Computed values

- TaNbMo8 (space group P4/m), (100) in-plane biaxial strain of +1%, no out-of-plane cell relaxation: CHGNet 0.3.0 (machine-learned potential) E_strain 4.948 meV per atom, average of the two in-plane principal stresses (tension taken as positive) 4.574 GPa
- CoNiCu3 (space group Cm): r2SCAN V/N 11 Å3/atom
- Mo2CAs (space group Pmm2): PBEsol V/N 13 Å3/atom
- ZrPt3Se5Te3 (space group P3m1): r²SCAN+rVV10 V/N 24 Å3/atom